Computed values

1. LaP5 (space group No. 11), (001) slab, terminated by La over 2 P, from the bulk band edges: HSE06 ionization energy 3.7 eV